First-principles data

Task: estimate the DFT (PBE) result for the (100) surface of LaCu2Ge2 (space group I4/mmm) (4.2 Å film) (remark: doubtful).
Answer: density of states N(E) averaged over approximately EF ± 0.2 eV 0.339 states/eV per atom